Computed values

compound	symmetry	theory	lattice parameter a [angstrom]	b-axis lattice constant [angstrom]	c [angstrom]	D$_{calc}$ [g/cm^3]	⟨d$_{NN}$⟩ [angstrom]
Ti2Co2Al	Immm	r²SCAN	4.052	4.998	6.715	5.876	2.368